Calculated properties

r2SCAN+rVV10 on rescaled PBEsol geometries run on TiN [Fm-3m], (3 3 2) face, unreconstructed step, vicinal (111) with Ti-terminated terraces, second-lowest-energy edge in PBEsol at midway chemical potentials, least-coordinated atom Ti (2 neighbours), 0.33 N atoms per period missing compared with bulk and terraces (remark: not checked against measurements; run without spin, though a magnetic state lies lower) finished: surface energy γ (chemical potentials midway between the pure elements' limits) = 4.58 J m-2
r2SCAN with half a core hole run on amorphous phase of In-Ga-Zn-O with 3:2:1 cation stoichiometry, O atom (of a hydroxyl; neighbours Ga at 1.87 Å (which has 4 O), In at 2.18 Å (6 O); H at 1.028 Å; 1.03 Å from the defect) at interstitial H (charge +1; as a hydroxyl; nearest metals Ga at 2.3 Å, Zn at 2.5 Å, Ga at 2.7 Å, In at 2.7 Å and Ga at 3.0 Å), broadening width 1 eV, energies corrected to reproduce the experimental peak in ZnO (remark: such values missed their lab check; a learned potential made the glass) finished: O K-edge onset energy (σ = 0.25 Mb) = 533.50 eV, normalized first moment of the O K-edge XAS spectrum over 528–548 eV = 540.29 eV, X-ray absorption peak energy E_p (O K edge, 1st of 3 peaks) = 535.0 eV, O K-edge absorption peak energy (2nd of 3 peaks) = 539.0 eV, E_peak (O K-edge absorption, peak 3 of 3) = 542.0 eV
HSE06 (partly with r2SCAN force constants) + T-matrix and Boltzmann transport run on beta-Ga2O3 [C2/m], C on O's site, threefold (two tetrahedral Ga neighbors) O site, charge -1, 1 unpaired electron, no free-carrier scattering, 1e20 defects/cm³, averaged over directions (remark: the same calculation in r2SCAN missed its lab check on dopants that give free carriers; the defect's scattering is probably a little low; leaves out scattering by the defect's spin or reorientation; probably a little high, from the phonon mesh) finished: reduction in lattice thermal conductivity at room temperature = 5.5 %, additional thermal resistivity at room temperature = 3.6 m K/kW
PBE0-D3(BJ)//ωB97X-D3(BJ) run on pre-reaction complex for the gas-phase abstraction reaction Ga(C2H5)3 + Br → Ga(CH3CH)(C2H5)2 + HBr, S = 1/2 (remark: not checked against measurements) finished: enthalpy minus the summed enthalpies of the isolated reactants, all at 298 K = -162.0 kJ mol⁻¹
r2SCAN+rVV10//rev-vdW-DF2 run on reaction Mo(N(CH3)2)4* + O* → Mo(CH3NCH2)(N(CH3)2)3* + OH* on Mo(321) precovered with 10.8 O per nm², in-plane cell area 1.67 nm² (remark: the same calculation in rev-vdW-DF2 missed its lab check on clean surfaces' barriers; the layer rearranges into a higher form than its reference, and a lower one may exist) finished: E_a relative to separately adsorbed reactants = 1.28 eV
LDA run on ZnO in the flat-layer P6_3/mmc-type hexagonal structure (planarity imposed), 25% of cation sites occupied by Ca, film constrained in plane to the (0001) net of the wurtzite phase, equibiaxial strain +3%, alloy modeled by one Zn36Ca12O48 SQS (remark: not checked against measurements) finished: energy relative to the wurtzite film = 71.1 meV per formula unit
HISS run on an O vacancy near the interface of monoclinic ZrO2(001) on amorphous SiO2, 0.8 Å into the monoclinic ZrO2 from interface 2, at a site bonded to 2 Zr (remark: one site in one model; the same calculation in HSE06 missed its lab check) finished: defect effective U parameter centered on charge state +1 = 0.68 eV, defect effective U parameter centered on charge state 0 = 0.74 eV, defect effective U parameter centered on charge state -1 = 0.65 eV
r2SCAN+rVV10 run on α-cristobalite SiO2(101) with a single-silanol density of 4.9 nm⁻², band of the Si-O stretch of OH bonded to Ru and Si (one mode per cell) at the reacting site after the step O-H* + Ru(EtCp)(dmpd) → O-Ru(dmpd)* + EtCpH (dmpd = 2,4-dimethylpentadienyl), in-plane cell area of 1.6 nm² (remark: the product may have lower forms) finished: average length of the stretching bonds = 1.654 Å, Cartesian harmonic force constant k coupling the two atoms along their bond = 22.0 eV/Å², participation of the named motion in the band = 79 %
r2SCAN run on additional tin atom in the amorphous La2O3 matrix, q = 0, ensemble mean over amorphous models, lowest-energy site in each (remark: not checked against measurements; a learned potential made the glass; the glass settled further in some cells) finished: incorporation energy with respect to bulk Sn = 1.38 eV, solution energy relative to a free Sn atom = -1.74 eV
HSE06 on r2SCAN geometries run on bulk BAs (F-43m) in which Mg substitutes for 6.25% of the B (N_Mg = 2.3×10²¹ cm⁻³), neutral dopants in a periodic supercell, undoped r2SCAN lattice parameters, without SOC (remark: not checked against measurements) finished: Fermi energy measured down from the top of the valence band in the dopant-free host with as many holes and a uniform neutralizing background = 0.612 eV
r2SCAN run on ordered Hf0.5Zr0.5O2 [Cmmm], H in an interstitial position (remark: this charge state isn't settled) finished: Bader charge on H for defect charge state q = -5 = -0.63 e
LAK on r2SCAN geometries run on amorphous In-Ga oxide (In:Ga = 2:1), H atom (neighbours Ga at 1.86 Å (which has 4 O), In at 1.89 Å (6 O); nearest O at 2.55 and 2.62 Å) at an O vacancy holding one H (charge -1; as H on metal; the missing O was bonded to 2 In and 1 Ga; nearest metals Ga at 1.9 Å, In at 2.1 Å, In at 2.3 Å, In at 3.2 Å and Ga at 3.3 Å) (remark: such values missed their lab check, which had only other elements; a learned potential made the glass; metals trap two of the electrons, and in HSE06 such forms are almost never as stable as charge +1) finished: ²H C_Q = 0.060 MHz, asymmetry parameter η of the electric field gradient tensor = 0.22
HSE06 on r2SCAN+rVV10 geometries run on bilayer of α-In2Se3-type In2Te3 (fourfold side up) on α-In2Se3-type In2Te3 (fourfold side down) in AbBcA BcAaB stacking, stacking written from the bottom layer up, anion sites capitalized (remark: not checked against measurements; a layer's own planes slip at some shifts, so it may keep its form only by symmetry) finished: VBM vs. upper vacuum level (at 0.33 of Γ→M) = -4.879 eV, layer 1 character of the valence-band maximum (bottom layer = 1) = 50 %, layer 2 character of the valence-band maximum (bottom layer = 1) = 50 %, Γ-valley conduction band edge E_c relative to the vacuum level on the upper side = -3.808 eV, layer 1 contribution to the CBM (layers counted from the bottom) = 50 %, layer 2 contribution to the CBM (layers counted from the bottom) = 50 %
DD-PBE0 on HSE06 geometries run on monoclinic ZrO2 [P21/c], substitutional Cd on the Zr site, charge -1, spin 1/2, about C1 symmetry, nucleus: Cd with 7 O at 2.16 to 2.48 Å, part of the defect, 2.48 Å from the atom with the most spin (remark: this charge is never the stable one) finished: local spin population from Voronoi analysis = 0.019 electrons
PBEsol on HSE06 geometries run on MgO [Fm-3m], pair made of substitutional Sc on the Mg site and substitutional Ga on the Mg site, charge +1, spin 1/2, about C2v symmetry, nucleus: O with 4 Mg at 2.02 to 2.14 Å and 1 Sc at 2.10 Å, 2.36 Å from the atom with the most spin, mean of 2 alike (remark: this charge is never the stable one) finished: isotropic part of the ¹⁷O hyperfine tensor = -108 MHz, anisotropic ¹⁷O hyperfine coupling constant b (A∥ = a + 2b) = -11.3 MHz, ¹⁷O nuclear quadrupole coupling e²Qq/h = 0.53 MHz, local spin population from Voronoi analysis = 0.086 electrons
BEEF-vdW on rev-vdW-DF2 geometries run on bare (10-10) surface of AlN, ordered monolayer of the sulfonic acid C12H26O3S (R-SO3H → RSO3* + H*, R = dodecyl, H* on a surface anion), areal density 3.24 nm⁻², 1-molecule supercell (remark: not checked against measurements) finished: grafting energy per molecule from the vapour onto the ungrafted surface (favourable when negative) = -5.51 eV
optB86b-vdW on r2SCAN geometries run on Pd2Si [P-62m], interstitial Li (remark: not checked against measurements) finished: E_sol(Li) vs. bulk Li = -0.23 eV
optB86b-vdW on r2SCAN geometries run on Ag [Fm-3m], Al diffusing by the vacancy mechanism, substitutional on the Ag site, paired with V_Ag (remark: not checked against measurements) finished: E_m (3D) = 0.50 eV, E_saddle,max (solute hops) − E_min (solute–vacancy pair) = 0.46 eV, impurity–vacancy binding energy (positive if attractive) = 0.00 eV
HISS run on near-interface V_C at the polar faces of 4H-SiC under nitrided SiO2, 1.3 Å into the 4H-SiC from interface 1, the Si face, (0001), of 4H-SiC against nitrided SiO2, at a site bonded to 4 Si (remark: one site in one model; the same calculation in HSE06 missed its lab check) finished: thermodynamic charge-state transition energy (0/-1) measured from the valence band top of 4H-SiC = 3.21 eV, thermodynamic charge-state transition energy (-1/-2) measured from the valence band top of 4H-SiC = 3.63 eV
PBEsol ΔSCF on r2SCAN+rVV10 geometries run on clean (10-10) surface of GaN, Al atom (bonded to 2 C, and to N of the surface) of intact adsorbed AlMe3, at a coverage of 1.01/nm² (remark: its lab check passed, but had no case like this; partly dissociated, with a bond stretched by over 18%; its calibration, in a metal, may not carry over; at best metastable, as a reacted form is lower) finished: E_B(Al 2p3/2) (adsorbate-free surface E_vac = 0, calibrated to one experimental line) = 78.46 eV
HISS run on germanium dangling bond with two Si back-bonds and one Ge back-bond near the SiO2/Si0.5Ge0.5(001) interface, Si0.5Ge0.5 relaxed, 0.9 Å into the Si0.5Ge0.5 from interface 1, total charge -1, reaction: Ge-H + H in a bond of the channel → bare Ge + H2 (remark: one path at one site in one model; the bonds that change differ from those named; the same calculation in HSE06 missed its lab check) finished: energy of the initial state relative to the neutral dangling bond alone, H2 in the gas and an electron at the conduction edge of Si0.5Ge0.5 = -0.23 eV, energy of the transition state relative to the neutral dangling bond alone, H2 in the gas and an electron at the conduction edge of Si0.5Ge0.5 = 0.36 eV, energy of the final state relative to the neutral dangling bond alone, H2 in the gas and an electron at the conduction edge of Si0.5Ge0.5 = -0.07 eV
harmonic transition-state theory on rev-vdW-DF2 run on reaction Si2H6* → SiH3SiH2* + H* on Si-terminated PtSi(011) (axes b < a < c) precovered with 3.8 CH3 per nm², in-plane cell area 1.58 nm² (remark: this method missed its lab check on clean surfaces' barriers) finished: log10 of the forward rate constant in s⁻¹ at 200 °C = 9.5, log10 of the forward rate constant in s⁻¹ at 300 °C = 9.9, log10 of the forward rate constant in s⁻¹ at 400 °C = 10.2, log10 of the reverse rate coefficient in s⁻¹ per surface site at 300 °C, for unit coverages of the reacting species = -0.2
r2SCAN+rVV10 run on Si(110) with all other surface sites terminated by H, reaction PH2* + H* → PH* + H2(g) (elimination from an adsorbed fragment; the group's H leaves with the other site's H) at two bonded surface atoms (Ge-PH2 and Ge-H), in-plane supercell area of 1.25 nm² (remark: the path's product lies well above the lowest) finished: outward dipole moment change Δμ per cell after the reaction step, relative to the surface before it, excluding any gas-phase product = -0.07 e Å
HSE06 run on 4H-SiC [P63mc], pair made of substitutional B on the C site and substitutional Al on the Si site, 4H polytype, charge +1, spin 1/2, on the hexagonal site of Si and the quasi-cubic site of C, about Cs symmetry, nucleus: Si with 3 C at 1.87 to 1.90 Å and 1 B at 1.93 Å, 1.93 Å from the atom with the most spin (remark: this charge is never the stable one; probably depends on the cell's size; the isotropic part lacks core polarization) finished: ²⁹Si HFC A_xx (principal value of smallest magnitude) = 11.8 MHz, intermediate-magnitude principal value of the ²⁹Si hyperfine tensor = 12.0 MHz, largest-magnitude principal value of the ²⁹Si hyperfine tensor = 13.4 MHz